Computed values

At the r2SCAN+rVV10 level, the reaction [C4H9S]* + MoO2(acac)2 → acac* + [C4H9S]MoO2(acac) (MoO2(acac)2 = bis(acetylacetonato)dioxomolybdenum) at a full inhibitor layer of butanethiol (bound by BuSH → C4H9S* + ½ H2; 5.6 per nm²) on clean TiN(100) surface (1.78 nm² supercell) (remark: not checked against measurements; from a constrained structure, not a true saddle; its electronic state is in doubt; the reference layer relaxed to a lower form) shows a ΔE‡ relative to the separated reactants of 5.71 eV and an activation barrier from the adsorbed state of 6.33 eV.
At the transition-state theory on r2SCAN+rVV10 level, MoOCl4 adsorbed on Si(110) surface with each topmost Si atom capped by one hydrogen atom (1.25 nm² supercell) (remark: not checked against measurements; an electron probably moves on adsorption) shows a k_B T² d ln k_des/dT for molecular desorption at 250 °C of 0.52 eV, a log10 of the pre-exponential for desorption of the adsorbed molecule without reaction, in s⁻¹, at 250 °C of 16.4, a base-10 logarithm of the rate constant for desorption of the intact molecule in s⁻¹ at 150 °C of 10.2, a base-10 logarithm of the rate constant for desorption of the intact molecule in s⁻¹ at 250 °C of 11.4, a base-10 logarithm of the rate constant for desorption of the intact molecule in s⁻¹ at 350 °C of 12.2 and a base-10 logarithm of the rate constant for desorption of the intact molecule in s⁻¹ at 450 °C of 12.7.
According to transition-state theory on HSE06-D3(BJ)//r2SCAN+rVV10, the reaction [C6H6N]* + Hf(OiPr)4 → OiPr* + [C6H6N]Hf(OiPr)3 (Hf(OiPr)4 = tetraisopropoxohafnium) at a full inhibitor layer of aniline (bound by aniline + OH* → C6H6N* + H2O; 4.2 per nm²), less one molecule per cell, on non-crystalline HfO2 with 6.7 surface OH groups per square nanometer (10 Pa gas pressure, 1.19 nm² cell) (remark: not checked against measurements; from a constrained structure, not a true saddle; in the adsorbed product the ligand only bridges to the surface; one patch of a glass that a learned potential made; with estimated vibrations) has a log10(k_rev/s⁻¹) at 250 °C of 10.2.
At the transition-state theory on HSE06-D3(BJ)//r2SCAN+rVV10 level, the reaction Ru(EtCp)2 → Ru(EtCp)* + EtCp* (Ru(EtCp)2 = bis(ethylcyclopentadienyl)ruthenium) at a full inhibitor layer of aniline (bound by aniline + OH* → C6H6N* + H2O; 4.9 per nm²), less one molecule per cell, on hydroxylated wurtzite ZnO(0001), with 5.6 bridging OH per nm² (1.44 nm² cell, gas at 10 Pa) (remark: not checked against measurements; a structure isn't fully relaxed; a surface atom is drawn up, over an unknown barrier; from a constrained structure, not a true saddle; the polar slab has an unscreened field; with estimated vibrations) shows a log10 of the forward rate constant from the adsorbed state (s⁻¹) at 250 °C of -74.7.
According to transition-state theory on r2SCAN+rVV10, the reaction [C6H5O]* + HfCl4 → Cl* + [C6H5O]HfCl3 at a full inhibitor layer of phenol (bound by phenol → C6H5O* + H*; 1.7 per nm²), less one molecule per cell, on a-Si3N4 surface bearing 4.3 NH2 groups and 4.3 NH groups per nm² (10 Pa gas pressure, 1.16 nm² cell) (remark: not checked against measurements; an unconfirmed saddle; its edge-sharing tetrahedra may be unusually reactive; one patch of a glass that a learned potential made; the slab has a lower form; with estimated vibrations) has a common logarithm of the net per-site reaction rate in s⁻¹ at 150 °C, competition from other reactions ignored of -14.2, a common logarithm of the net per-site reaction rate in s⁻¹ at 250 °C, competition from other reactions ignored of -9.0 and a common logarithm of the net per-site reaction rate in s⁻¹ at 350 °C, competition from other reactions ignored of -5.5.
According to transition-state theory on r2SCAN+rVV10, the reaction Ru(PhEt)(Et-chd) → Ru(Et-chd)* + PhEt* (Ru(PhEt)(Et-chd) = (1-ethyl-1,4-cyclohexadiene)(ethylbenzene)ruthenium) at a full inhibitor layer of butanethiol (bound by BuSH → C4H9S* + ½ H2; 6.1 per nm²) on clean (111) surface of copper (10 Pa gas pressure, 1.48 nm² cell) (remark: not checked against measurements; a surface atom is drawn up, over an unknown barrier; from a constrained structure, not a true saddle; its electronic state is in doubt; the top may be a constrained point on the way into the layer; with estimated vibrations) has an Arrhenius parameter E_a for the rate constant from the adsorbed state at 250 °C of 3.96 eV, a log₁₀ of the Arrhenius prefactor for the surface reaction starting from the adsorbed state, in s⁻¹, at 250 °C of 15.9, a log10 of the forward rate constant from the adsorbed state (s⁻¹) at 250 °C of -22.3 and a decadic logarithm of the reaction probability per incident molecule at 250 °C of -36.8.
According to transition-state theory on rev-vdW-DF2//r2SCAN+rVV10, the reaction O-H* + Y(MeCp)3 → O-Y(MeCp)2* + MeCpH (Y(MeCp)3 = tris(methylcyclopentadienyl)yttrium) at a full inhibitor layer of (dimethylamino)trimethylsilane (bound by SiMe3(NMe2) + H* → SiC3H9* + C2H7N; 2.8 per nm²) on non-crystalline SiO2 with 4.1 surface OH groups per square nanometer (10 Pa gas pressure, 1.45 nm² cell) (remark: not checked against measurements; a spectator ligand has slipped on or left its metal; one patch of a glass that a learned potential made; the slab has a lower form; with estimated vibrations) has an Arrhenius parameter E_a for the rate constant from the adsorbed state at 250 °C of 3.25 eV, a log10 of the forward rate constant from the adsorbed state (s⁻¹) at 250 °C of -19.7 and a decadic logarithm of the reaction probability per incident molecule at 250 °C of -32.4.
According to transition-state theory on rev-vdW-DF2//r2SCAN+rVV10 (no better than guessing on published processes), the initial uptake of tetrakis(dimethylamido)hafnium with no inhibitor on bare tetragonal W2N(001), of the β-Mo2N type versus amorphous HfO2 with 6.7 OH per nm² (gas-phase precursor at a pressure of 10 Pa) (remark: this method missed its lab check on sticking probabilities; first steps on ideal surfaces, not a film's selectivity; one patch of a glass that a learned potential made; the slab has a lower form; this approach missed its lab check on selectivity; uptake on W2N(001) may be too high) has a decimal log of the ratio of uptake rates on W2N(001) and on HfO2 at 150 °C of 0.0, a decimal log of the ratio of uptake rates on W2N(001) and on HfO2 at 250 °C of 0.0 and a decimal log of the ratio of uptake rates on W2N(001) and on HfO2 at 350 °C of 0.2.